DFT results

| Crystal | Space group | Case | Method | Workfunction [eV] |
|---|---|---|---|---|
| NbTe$_5$ | Cmcm | 2D form, thickness of 2 layers | HSE06+D3(BJ) | 4.17 |